DFT results

Q: What does AM05 give for Ag3AsO3 in R3c, no. 161 (biaxially strained by -2% in the (0001) plane)?
A: The hole effective mass (harmonic mean over directions) is 1.179 m_0.

Task: estimate the GGA-PBEsol result for HfTiSiGeO8 in I-4m2, no. 119 (at the lattice parameters of HfZrSiGeO8).
Answer: hole effective mass (harmonic mean over directions) 2.441 m_0

Q: What does GGA-PBE give for InGaO3 in R-3?
A: The hole effective mass (harmonic mean over directions) is 1.772 m_0.

Q: What does GGA-PBE give for Ge3SiO8 in P2/m, no. 10?
A: The hole effective mass (harmonic mean over directions) is 1.352 m_0.

Task: estimate the GGA-PBE result for AuLi7O4 in R-3m, no. 166.
Answer: hole effective mass (harmonic mean over directions) 2.232 m_0

Q: What does DFT-LDA give for MgZnSi2N4 in P21 (remark: doubtful)?
A: The hole effective mass (harmonic mean over directions) is 1.234 m_0.

Task: estimate the rVV10 result for Y3In5N8 in Cmm2 (-1.2% biaxial strain in the (001) plane) (remark: doubtful).
Answer: hole effective mass (harmonic mean over directions) 0.536 m_0

Q: What does DFT-LDA give for WMoS2Te2 in Cm, no. 8?
A: The hole effective mass (harmonic mean over directions) is 1.536 m_0.